We ran PBEsol on Rb2HOCl in P21/m and found that its lowest optical phonon at the zone centre (negative if imaginary) is 38.83 cm⁻¹, its mean electronic relative permittivity is 2.497 and its long-wavelength refractive index (mean over directions) is 1.580.

When orthorhombic Ti2NbSn intermetallic in Cmcm, No. 63 is calculated with PBEsol, the lowest optical phonon at the zone centre (negative if imaginary) is 94.91 cm⁻¹.

We ran PBEsol on tetragonal LaIrAl3 intermetallic in I4mm, No. 107 and found that its lowest optical phonon at the zone centre (negative if imaginary) is 68.58 cm⁻¹.

We ran PET-OMAD-S (machine-learned potential) on CaZnAs in C2/m and found that its lowest optical phonon at the zone centre (negative if imaginary) is 101.4 cm⁻¹.

When Mg2Zn3SSe4 in R3m is calculated with PBEsol, the lowest optical phonon at the zone centre (negative if imaginary) is 34.01 cm⁻¹.

We ran rVV10 on Sn4GeSSe9 in Cm and found that its lowest optical phonon at the zone centre (negative if imaginary) is 32.34 cm⁻¹.

When tetragonal Co3Zn intermetallic in P4/mmm, No. 123 is calculated with SOGGA, the lowest optical phonon at the zone centre (negative if imaginary) is 149.3 cm⁻¹.

When tetragonal Mg2Au3Bi intermetallic in P4/mmm, No. 123 is calculated with PBEsol, the lowest optical phonon at the zone centre (negative if imaginary) is 21.97 cm⁻¹.